First-principles data

When triclinic NH₄OsCl₆ (P1̄) is calculated with r²SCAN+rVV10, the formation energy from the elements is -0.73 eV atom⁻¹. We ran DFT (r2SCAN) on tetragonal Hf₄Pd (I4/mmm) and found that its formation energy from the elements is -0.27 eV atom⁻¹.